Computed values

Task: estimate the r2SCAN molecular dynamics result for the recoil ejection of Ni from the surface of clean Ni(110) (kick along the outward normal to the Ni atom, which has 7 Ni-Ni bonds to the surface and is outermost, 0.68 nm² cell at 0 K) (remark: not checked against measurements).
Answer: estimated outward translational energy of the desorbed Ni atom after a recoil of 5.728 eV 0.21 eV and estimated outward translational energy of the desorbed Ni atom after a recoil of 7.5 eV 2.09 eV